Calculations on tetragonal ordered ZnS0.25Se0.75 (space group I-42m) with hybrid DFT (HSE06) yield a theoretical minimum vertical band gap of 2.616 eV. With DFT-PBEsol, we obtain for monoclinic Cu2GeHgS3Te (space group Cm) a compression modulus of 70 GPa. Calculations on orthorhombic ordered YSc0.5In0.5N2 (space group Cmmm) (ε_[010] = -1%, uniaxial) with DFT (r2SCAN) yield a unit cell dimension a of 6.722 Å, a lattice parameter b of 9.434 Å, a cell length c of 3.381 Å, a density of 6.098 g cm⁻³, a mean NN distance of 2.330 Å and a shortest In nearest-neighbour distance of 2.423 Å. With HSE06+BSE, we obtain for scheelite strontium tungstate a binding energy Eb of the lowest-energy direct exciton of 1.814 eV, a lowest bright exciton energy of 4.597 eV and a n_BSE(589 nm) of 1.948. When it is measured, the refractive index is 1.8719 (at 589 nm, along c). Calculations on hexagonal BeSTe2Zn2 (space group P63mc) (+3% (11-20) biaxial strain, out-of-plane dimension fixed) with DFT (r2SCAN) yield a lowest zone-centre optic mode frequency (negative when imaginary) of 31.28 cm^-1. With WC, we obtain for cubic O8TiZn6 (space group Fm-3m) (ε_[111] = +0.75%, uniaxial) an energy relative to the unstrained structure of 0.286 meV/atom and a uniaxial stress (+ tensile, − compressive) of 1.202 GPa. With PET-OMat-S (machine-learned potential), we obtain for tetragonal InMgPt2 (space group P4/mmm) an atomic volume of 17.0 Å^3/atom. With PET-OMAD-S (machine-learned potential), we obtain for rhombohedral ordered Cd0.2Zn0.8Te (space group R3m) an elastic constant C44 of 18.14 GPa, a Poisson's ratio (Voigt–Reuss–Hill average) of 0.304, a polycrystalline P-wave velocity of 3.582 km s⁻¹, a S-wave velocity of the polycrystalline material of 1.899 km s⁻¹ and a Debye temperature ΘD from the average sound velocity of 205.2 K. Calculations on monoclinic AsI2Mg4P (space group P2/m) with DFT-PBEsol yield an average nearest-neighbor distance around Mg (CN = 3) of 2.615 Å. With r2SCAN+D3(BJ), we obtain for tetragonal InRhSc4 (space group P4/mmm) an atomic volume of 20.8 Å^3/atom. With r2SCAN+D3(BJ), we obtain for trigonal ordered W0.75Mo0.25S0.75Se1.25 (space group P3m1) ((0001) plane strained biaxially by +2%) an atomic volume of 20.1 Å^3/atom. Calculations on tetragonal scandium tantalate (space group I41/amd) with PET-OMAD-S (machine-learned potential) (remark: without LO-TO splitting) yield an ω_max(Γ) of 935 cm^-1.